W native oxide, modeled as a-WO3 with 4.1 OH/nm², inhibitor layer of ethanol (bound by EtOH + OH* → C2H5O* + H2O), simulation cell cross-section 1.46 nm²
functional: rev-vdW-DF2//r2SCAN+rVV10
remark: r2SCAN+rVV10 missed its lab check on layers' densities and losses; another form might fill its gaps; one patch of a glass that a learned potential made; this layer may not form
stepwise reaction energy per added molecule for a coverage increase from 2.7 to 3.4 molecules/nm²: 0.06 eV
stepwise reaction energy per added molecule for a coverage increase from 3.4 to 4.1 molecules/nm²: 0.23 eV

cubic diamond (C), N_C, net charge -1 e
functional: r2SCAN
off-centre shift of nitrogen relative to the lattice site: 0.36 Å

amorphous oxide of In and Ga in the atomic ratio 1:1, In atom (bonded to 6 O; to 5 O without the defect; 3.83 Å from the defect) at an O vacancy holding one H (charge -1; as H on metal; the missing O was bonded to 2 In and 1 Ga; nearest metals In at 1.8 Å, In at 2.1 Å, Ga at 2.1 Å, In at 3.7 Å and Ga at 3.7 Å)
functional: r2SCAN
remark: such values missed their lab check, which had only other elements; a learned potential made the glass; metals trap two of the electrons, and in HSE06 such forms are almost never as stable as charge +1
¹¹⁵In NQCC (C_Q): -111 MHz
η (EFG): 0.65

gas-phase reaction Ni(triaz)2 → Ni(triaz) + triaz, triaz: 1,3-diisopropyltriazenido
functional: r2SCAN-D4//PBE0-D3(BJ)
remark: not checked against measurements; a ground state's spin is unsure; the program warned about an electronic state
bond-breaking enthalpy at 298 K: 338.4 kJ mol⁻¹

a-In2O3, In atom (bonded to 6 O; 3.66 Å from the defect) at an O vacancy holding one H (charge -1; as H on metal; the missing O was bonded to 3 In; nearest metals In at 1.4 Å, In at 1.9 Å, In at 2.3 Å, In at 3.1 Å and In at 3.8 Å)
functional: r2SCAN
remark: not checked against measurements; a learned potential made the glass; metals trap two of the electrons, and in HSE06 such forms are almost never as stable as charge +1; without the cell's charged background, about 0.2 eV higher per unit of positive charge; with the core hole its sign may differ
initial-state In 1s binding energy relative to the average for indium in the defect-free film: 0.04 eV
In 1s binding energy shift in the initial-state approximation, relative to the same atom without the defect: 0.00 eV

amorphous SiO2 with 4.1 OH per nm², Si atom (in H8NSi3; bonded to 3 H and N; one of 2 alike) of the adsorbed product of the step O-H* + SiH3(NSi2H6) → O-SiH2(NSi2H6)* + H2, coverage 0.69 per nm²
functional: HSE06 ΔSCF on r2SCAN+rVV10 geometries
remark: its lab check passed, but had no case like this; one small patch, and a learned potential made the glass; the surface is metastable, as it has a lower form; the product may have lower forms
Si 2p3/2 core-level binding energy (CLBE, from the surface's pre-adsorption vacuum level, aligned to one measured peak): 106.65 eV
ΔBE(Si 2p3/2) vs. the substrate peak: -2.26 eV

rearranged form of bare C54-TiSi2(001), after adsorbing 15.3 Cl per nm², reaction 1/2 Cl2(g) → Cl(surface), 1.57 nm^2 surface supercell
functional: rev-vdW-DF2//r2SCAN+rVV10
remark: not checked against measurements; a rebuilt layer, which a real surface needn't reach
coverage-averaged reaction energy, 0 → this coverage: -1.94 eV
incremental reaction energy, averaged from 11.5 per nm² up to this coverage: -1.55 eV

Cl⁻ + Al channel in DEA to gaseous AlCl
functional: PBE0-D3(BJ)//ωB97X-D3(BJ)
remark: not checked against measurements
reaction threshold energy from thermochemistry at 0 K: 1.58 eV

reaction Mo((CH3)3CN)2(N(CH3)2)2* → Mo(CH3C(CH2)(CH3)N)((CH3)3CN)(N(CH3)2)2* + H* on Si-terminated hexagonal MoSi2(10-11)
functional: r2SCAN+rVV10//rev-vdW-DF2
remark: the same calculation in rev-vdW-DF2 missed its lab check; a lower path, on which other bonds change too, may exist
forward activation barrier from the adsorbed reactant: 1.56 eV
transition-state level on the energy profile, with the gas-phase reactant as zero: -1.26 eV

InGaZnO4 in P2/m, Nb_Ga, Ga and Zn ordered in rows, charge +2, atom: Zn with 4 O at 1.93 to 2.05 Å, 3.3 Å from the defect
functional: r2SCAN
QTAIM atomic charge of Zn in the ground state: 1.32 e
Zn Bader charge variation ΔQ with respect to the perfect lattice: -0.01 e

addition reaction MoO2Cl2 + HCl → MoO(OH)Cl3 in the gas phase
functional: r2SCAN-D4//ωB97X-D3(BJ)
remark: not checked against measurements
enthalpy of reaction at 298 K: -2.9 kJ mol⁻¹

reaction Al(C2H5)2(Cp)* → Al(C2H5)(Cp)* + C2H5* on Al/Co-terminated CoAl(110)
functional: harmonic transition-state theory on rev-vdW-DF2
remark: this method missed its lab check on barriers; the program warned about an electronic state
log10(k_f/s⁻¹) at 200 °C: 13.0
log10(k_f/s⁻¹) at 300 °C: 13.0
log10(k_f/s⁻¹) at 400 °C: 12.9
common logarithm of the rate constant of the back reaction in s⁻¹ per site, at 300 °C and unit coverages: 9.1
log10 of the reactive sticking coefficient at 300 °C: 0.0

iodine incorporated at one Al lattice site 2.8 Å beneath the RuAl(100) surface (Al-terminated)
functional: BEEF-vdW on rescaled rev-vdW-DF2 geometries
remark: the same calculation in rev-vdW-DF2 missed its lab check on pure metals
substitution energy ΔE_sub (I source: HI gas minus 0.5 H2, Al sink: solid Al): 3.84 eV
solute segregation energy (zero at the corresponding site 5.8 Å deep, negative where this site is more stable): 0.49 eV

gaseous NiFCl, name: chlorofluoronickel
functional: binary-encounter-Bethe (BEB) theory on Hartree-Fock orbitals with an ωB97M-V threshold
remark: not checked against measurements; Hartree-Fock's electronic state may differ from DFT's
⟨σ_ion v⟩ for Maxwellian electrons at kT_e = 2 eV: 7.2e-17 m³/s
⟨σ_ion v⟩ for Maxwellian electrons at kT_e = 3 eV: 7.9e-16 m³/s
⟨σ_ion v⟩ for Maxwellian electrons at kT_e = 5 eV: 6.4e-15 m³/s
⟨σ_ion v⟩ for Maxwellian electrons at kT_e = 10 eV: 3.8e-14 m³/s

single W adatom on the Ru(0001) surface alloy with 25 at.% Sn in the outermost layer
functional: PBEsol
remark: the added element's arrangement is assumed
nearest-neighbor Ru distance at the saddle point of the minimum-barrier hop: 2.19 Å
height above the topmost atom of the clean surface at the saddle point of the lowest-barrier hop: 1.18 Å
Bader charge at the saddle point of the lowest-barrier hop: 0.36 e
absolute Hirshfeld spin moment of the adatom at the saddle point of the easiest hop: 0.00 μ_B

missing oxygen atom in amorphous In-Ga-Zn oxide with In, Ga and Zn in the atomic ratio 2:3:1, 174-atom supercell, sample 7
functional: HSE06 (relaxed in HSE06) + transition-state theory with r2SCAN prefactors
remark: a learned potential made the glass; not checked against measurements; a lower path may be missing
log10 of the effective defect diffusivity in cm²/s at 100 °C, Fermi level at the conduction band minimum, including trapping at charge 0: -24.0
log10 of the effective defect diffusivity in cm²/s at 200 °C, Fermi level at the conduction band minimum, including trapping at charge 0: -19.0
log10 of the effective defect diffusivity in cm²/s at 300 °C, Fermi level at the conduction band minimum, including trapping at charge 0: -15.8
log10 of the effective defect diffusivity in cm²/s at 400 °C, Fermi level at the conduction band minimum, including trapping at charge 0: -13.5

gas-phase dissociation SiCl2(NiPr2)⁺ → SiCl2 + NiPr2⁺ (rearranged)
functional: ωB97M-V//ωB97X-D3(BJ)
remark: not checked against measurements
ΔE of dissociation at 0 K: 0.85 eV

Ir in Fm-3m, free-standing 1.16 nm thick (100) film, 6 atomic layers, with 6.7 N atoms/nm² adsorbed in an ordered layer on the top face
functional: PBEsol on rescaled r2SCAN geometries
remark: this method missed its lab check on elements' work functions
average work function of the top and bottom surfaces: 5.62 eV

a-In–Ga–Zn–O with cation ratio In:Ga:Zn = 2:1:3, Zn atom (bonded to 4 O; 3.35 Å from the defect) at interstitial H (charge -1; as H on metal; nearest metals Zn at 1.6 Å, Zn at 1.7 Å, In at 2.9 Å, In at 3.1 Å and Zn at 3.3 Å)
functional: HSE06 on r2SCAN geometries
remark: such values missed their lab check; a learned potential made the glass; usually not the lowest form at this charge
C_Q (e²qQ/h) of ⁶⁷Zn: 35.6 MHz

the gas-phase dissociative electron attachment e⁻ + Sc(OH)2 → Sc(OH) + OH⁻
functional: ωB97M-V//ωB97X-D3(BJ)
remark: not checked against measurements; spin-contaminated
reaction threshold energy from thermochemistry at 0 K: 3.35 eV

gas-phase bond fission of BF(OH)2 yielding B(OH)2 + F
functional: B2GP-PLYP-D3(BJ)//ωB97X-D3(BJ)
remark: not checked against measurements
bond dissociation energy D_0: 7.17 eV

amorphous HfO2 with 6.7 OH per 100 Å² of surface, (cyclopentadienyl)tris(dimethylamido)hafnium adsorbed on a full inhibitor layer of methanethiol (bound by MeSH + OH* → CH3S* + H2O; 3.3 per nm²), less one molecule per cell,, simulation cell cross-section 1.19 nm²
functional: transition-state theory on optB88-vdW//r2SCAN+rVV10
remark: not checked against measurements; one patch of a glass that a learned potential made; with estimated vibrations
activation energy for molecular desorption from the Arrhenius equation at 250 °C: 1.33 eV
common logarithm of k_des in s⁻¹ for the molecularly adsorbed species leaving intact at 150 °C: 3.2
common logarithm of k_des in s⁻¹ for the molecularly adsorbed species leaving intact at 250 °C: 6.3
common logarithm of k_des in s⁻¹ for the molecularly adsorbed species leaving intact at 350 °C: 8.3

clean (2×1)-reconstructed Si0.5Ge0.5(001) under −2.0% epitaxial strain, matched to Si, reaction SiH2Cl2(g) → SiHCl2* + H* (dissociative adsorption) at the two atoms of one dimer (bare Ge and bare Ge), periodic surface cell, 2.36 nm²
functional: transition-state theory on HSE06-D3(BJ)//r2SCAN+rVV10
remark: r2SCAN+rVV10 missed its lab check on barriers; one random arrangement of the alloy
log10 r (r in s⁻¹ per free site), from the gas phase at 1 Torr and 400 °C: 0.3
log10 r (r in s⁻¹ per free site), from the gas phase at 1 Torr and 600 °C: 0.6
log10 r (r in s⁻¹ per free site), from the gas phase at 1 Torr and 800 °C: 0.8
log10 r (r in s⁻¹ per free site), from the gas phase at 1 Torr and 1000 °C: 1.0
log10 of the surface reaction rate constant in s⁻¹, starting from the adsorbed state, at 400 °C: 7.5
log10 of the surface reaction rate constant in s⁻¹, starting from the adsorbed state, at 600 °C: 8.5

CoSn-type NiIn
functional: r2SCAN + SOC + Boltzmann transport
remark: the same calculation in r2SCAN missed its lab check
electron-phonon resistivity at 373 K along [100]: 32.8 μΩ cm
ρ_ph along the c axis at 373 K: 4.58 μΩ cm
average electrical resistivity over crystal directions at 373 K, phonon scattering only: 10.7 μΩ cm